{"formula": "LiNa5Cl4Br2", "sg": "No. 5", "xc": "LDA", "mixing enthalpy with respect to Immm Li3Cl2Br and Immm Na3Cl2Br [meV/atom]": 8.863}